Task: estimate the r2SCAN+rVV10 result for Ni2RhTe3 (No. 11).
Answer: ΔHf -0.24 eV atom⁻¹